Simulation summary

Compound, Space group, Case, Functional, Remark, Result
LiCaCoH6 (110), "F-43m, #216", 9.4 Å slab, HSE06, -, vertical distance between the film's topmost and bottommost nuclei 9.122 Å; shortest interatomic distance 1.510 Å
Ba4N2HBr, R-3m, "(11-20) surface, 6.0 Å film", r²SCAN, -, vertical distance between the film's topmost and bottommost nuclei 5.051 Å; shortest interatomic distance 2.328 Å
CsRbHOCl, Cm, "(010) surface, 12.9 Å film", r²SCAN, -, vertical distance between the film's topmost and bottommost nuclei 11.31 Å; shortest interatomic distance 0.963 Å
CaHOF (100), "Pmn2_1, #31", 8.8 Å slab, HSE06, -, vertical distance between the film's topmost and bottommost nuclei 7.316 Å; shortest interatomic distance 0.965 Å
Ba2PdPH (010), "P2_1/m, #11", 8.8 Å slab, HSE06, -, vertical distance between the film's topmost and bottommost nuclei 7.596 Å; shortest interatomic distance 1.666 Å
RbTlI2 (10-10), "R-3m, #166", 5.8 Å slab, r²SCAN, doubtful: a label or description may not fit the structure that was computed, vertical distance between the film's topmost and bottommost nuclei 8.880 Å
SrH2PbO2Br2 (010), "Cm, #8", 8.1 Å slab, r²SCAN, -, vertical distance between the film's topmost and bottommost nuclei 8.300 Å; shortest interatomic distance 0.961 Å
Cd4ZnSTe4 (100), "Imm2, #44", 6.7 Å slab, GGA-PBEsol, "doubtful: the cells may differ in a second way, such as a distortion that only some of them made, so their differences needn't come from the stated change", vertical distance between the film's topmost and bottommost nuclei 4.992 Å
Rb2PdH4 (100), "P4_2/mnm, #136", 11.6 Å slab, HSE06, -, vertical distance between the film's topmost and bottommost nuclei 10.73 Å; shortest interatomic distance 1.634 Å
HgC4N2H4Br2 (100), "C2/m, #12", 6.0 Å slab, r²SCAN, -, vertical distance between the film's topmost and bottommost nuclei 4.110 Å; shortest interatomic distance 1.084 Å
SrHOBr (11-20), "P6_3mc, #186", 8.3 Å slab, HSE06, -, vertical distance between the film's topmost and bottommost nuclei 7.053 Å; shortest interatomic distance 0.959 Å
LiPdH (110), "P4/mmm, #123", 9.7 Å slab, r²SCAN, -, vertical distance between the film's topmost and bottommost nuclei 8.323 Å; shortest interatomic distance 1.812 Å